Computed values

Task: estimate the rev-vdW-DF2//r2SCAN+rVV10 result for the reaction O-H* + HfCpCl3 → O-Hf(C5H5)Cl2* + HCl (HfCpCl3 = trichloro(cyclopentadienyl)hafnium) on m-ZrO2(-111) hydroxylated with 4.5 bridging OH nm⁻² (cell footprint 1.33 nm²) (remark: r2SCAN+rVV10 missed its lab check on barriers; a higher saddle may lie on the way; an unconfirmed saddle; includes a rearrangement of the surface).
Answer: activation barrier (from the adsorbed state) 1.38 eV

Task: estimate the LAK + Landauer transport result for Cl at the Σ5 (001) twist grain boundary in fcc Rh (substituting for Rh, 1.38 solute atoms per nm²) (remark: the same calculation in r2SCAN missed its lab check on pure metals' clean boundaries; may not be converged).
Answer: specific resistance added to the clean boundary's 0.056 fΩ m², specific resistance 0.431 fΩ m², mean electron reflection probability 50.9 % and Landauer conductance per area 1.179 ×10¹⁵ S/m²

Task: estimate the r2SCAN on HSE06 geometries result for the F-F pair (F_i–F_O) in baddeleyite-type hafnium oxide (charge +1, spin 1/2, on the O site with 3 Hf at a mean 2.08 Å, about C1 symmetry, nucleus: Hf with 6 O at 2.04 to 2.22 Å and 2 F at 2.22 to 2.43 Å, 2.21 Å from the atom with the most spin) (remark: a lower, rearranged state exists; the isotropic part lacks core polarization).
Answer: isotropic ¹⁷⁷Hf hyperfine coupling a -8.94 MHz and axial ¹⁷⁷Hf hyperfine coupling b (A∥ = a + 2b) 0.91 MHz

Q: What does LAK on r2SCAN geometries give for an O atom (bonded to 4 Zn at 1.95 to 2.08 Å) in amorphous Ga-Zn-O with Ga:Zn = 1:5 (defect-free, melt-quenched sample 2) (remark: such values missed their lab check; a learned potential made the glass; the sign means little, as η is near 1)?
A: The quadrupole coupling C_Q of ¹⁷O is 2.64 MHz.